First-principles data

H at an interstitial site in amorphous In-La oxide (In:La = 5:1 at. ratio) | DFT-HSE06 (remark: a learned potential made the glass; not checked against measurements; some of its traps are shallow in r2SCAN, and may ionise in a larger cell) | SD over sites of E(OH beside 2 trapped e⁻) − E(hydride) at q = -1 0.29 eV
interstitial hydrogen in amorphous indium aluminum zinc oxide (In:Al:Zn = 3:1:2) | HSE06 (relaxed in HSE06) (remark: a learned potential made the glass; not checked against measurements; some of its traps are shallow in r2SCAN, and may ionise in a larger cell) | SD over sites of E(OH beside 2 trapped e⁻) − E(hydride) at q = -1 0.33 eV
H at an interstitial site in amorphous In-Sn oxide (In:Sn = 9:1 at. ratio) | HISS (remark: a learned potential made the glass; not checked against measurements; some of its traps are shallow in r2SCAN, and may ionise in a larger cell) | SD over sites of E(OH beside 2 trapped e⁻) − E(hydride) at q = -1 0.79 eV